Calculated properties

Within DFT (PBEsol), the band of the bend of OH bonded to Si (one mode per cell) at the reacting site before the step O-H* + HfCl4 → O-HfCl3* + HCl on SiO2 (amorphous, dried, strained and exposed Si sites, 1.4 free OH/nm²) (1.5 nm² cell) (remark: such values missed their lab check in r2SCAN+rVV10; one small patch, and a learned potential made the glass) is found to have a harmonic frequency ω of 832 cm⁻¹.